First-principles data

HSE06-D3(BJ)//r²SCAN+rVV10 run on α-cristobalite SiO2(101) with single silanols (one OH per surface Si) at 4.9 per nm², reaction O-SiMe3* + O3 → O-SiMe2(CH2-OOOH)* (oxidant's insertion; following O-H* + SiMe3(NMe2) → O-SiMe3* + HNMe2; the grafted Si is bonded to one O of the surface), 1.63 nm² supercell (remark: not checked against measurements) finished: ΔE_ads before reaction (negative if bound) = -0.25 eV, ΔE_rxn from the separated reactants to the product = -2.00 eV, reaction energy relative to the separated reactants, product at the best site found = -2.17 eV
HSE06-D3(BJ)//r²SCAN+rVV10 run on H-terminated Si(110) except at the reaction site, reaction PH3(g) → PH2* + H* (dissociative adsorption) at two top atoms that surface each other across a trough (bare Si and bare Si), 1.25 nm² supercell (remark: not checked against measurements) finished: ΔE_ads before reaction (negative if bound) = -1.17 eV, ΔE_rxn from the separated reactants to the product = -2.63 eV